Ga3AsSb2 [Pmm2] was studied in DFT-LDA, where its calculated gap between the highest occupied and lowest unoccupied levels equals 0.025 eV.